Simulation summary

According to r2SCAN, TiSi2 (Fddd) (C54 structure, axes b < a < c, in compression along [100], other stresses relaxed) (remark: past the first instability in r2SCAN) has a lowest phonon frequency at 12% compressive strain (small-supercell wavevectors, translational modes excluded, negative if imaginary) of -0.69 THz, a lowest phonon frequency at 14% compressive strain (small-supercell wavevectors, translational modes excluded, negative if imaginary) of -3.69 THz and a lowest phonon frequency at 14.8% compressive strain (small-supercell wavevectors, translational modes excluded, negative if imaginary) of -4.77 THz.

At the r2SCAN level, TaAl3 (I4/mmm) (D022 structure, in tension along [111], other stresses relaxed) shows a lowest vibrational frequency of a small supercell strained 10% in tension (rigid translations removed, imaginary shown as negative) of 2.17 THz and a lowest vibrational frequency of a small supercell strained 12.5% in tension (rigid translations removed, imaginary shown as negative) of 1.64 THz.

According to r2SCAN, Mo3Si (trimolybdenum silicide) (#223) (Cr3Si-type phase, under pure shear stress on (001) along [010]) has a frequency of the softest non-translational phonon mode in a small supercell under 21% shear strain (negative values denote imaginary modes) of 2.64 THz and a frequency of the softest non-translational phonon mode in a small supercell under 28% shear strain (negative values denote imaginary modes) of 0.59 THz.

At the r2SCAN level, TiN (titanium nitride) (#225) (fully relaxed (111)[1-10] shear deformation) shows a frequency of the softest non-translational phonon mode in a small supercell under 14% shear strain (negative values denote imaginary modes) of 1.86 THz and a frequency of the softest non-translational phonon mode in a small supercell under 17.5% shear strain (negative values denote imaginary modes) of 0.51 THz.